DFT results

| formula | space group | system | functional | result |
|---|---|---|---|---|
| TiNb₂Zn₆ | P6/mmm | - | PBEsol | density of states within about 0.4 eV of the Fermi level 0.611 states/eV per atom |
| Ga7AlN5P3 | P3m1 | As substituting for N (site 5 of 5), 1 in 15 | PBEsol | density of states within about 0.4 eV of the Fermi level 0.050 states/eV per atom |
| VCu₅Al₂ | Pmmm | Al_Cu[0] center (next to 4 Al, 2 Cu and 2 V), supercell size: 32 atoms | HSE06 | density of states within about 0.4 eV of the Fermi level 0.191 states/eV per atom; net spin moment of the cell 0.000 μB; largest spin moment on one atom 2.300 μB |
| La₂Ni | C2/m | Oᵢ[0] center, supercell size: 30 atoms | r2SCAN | density of states within about 0.4 eV of the Fermi level 1.059 states/eV per atom |
| Hf5CdSi4 | P4/m | middle pair | PBEsol | density of states within about 0.4 eV of the Fermi level 0.420 states/eV per atom |
| Zr5Sb3As | P63/mcm | Sn substituting for Sb, 1 in 12 | r2SCAN | density of states within about 0.4 eV of the Fermi level 0.518 states/eV per atom |
| ZrZnInAl | Pmmm | Mg_In center, 1 out of 8 | r²SCAN+rVV10 | density of states within about 0.4 eV of the Fermi level 0.259 states/eV per atom |
| La₂ScPt₂ | P4/mbm | - | LDA | density of states within about 0.4 eV of the Fermi level 1.071 states/eV per atom |
| Cr₅Te₆Se₂ | C2/m | Te_Cr[0] center (next to 2 Se and 4 Te), supercell size: 26 atoms | r²SCAN+SOC | density of states within about 0.4 eV of the Fermi level 0.259 states/eV per atom; net spin moment of the cell 26.55 μB; largest spin moment on one atom 3.357 μB; largest orbital moment on one atom, in size 0.033 μB |
| CaLa₂Ni₄Ga₂ | C2/m | Mn_Ni center (4-fold site), 1 out of 12 | SOGGA | density of states within about 0.4 eV of the Fermi level 0.704 states/eV per atom; spin polarisation near the Fermi level -5.23 %; net spin moment of the cell 3.221 μB; largest spin moment on one atom 3.163 μB |
| Fe₁₂CoNiPt₂ | I4/mmm | - | LDA | density of states within about 0.4 eV of the Fermi level 0.918 states/eV per atom; spin polarisation near the Fermi level -49.65 %; largest spin moment on one atom 2.730 μB |
| LaPd2GaGe | P4/nmm | neutral Pd vacancy (5-fold site), 30-atom cell | r2SCAN | density of states within about 0.4 eV of the Fermi level 0.648 states/eV per atom |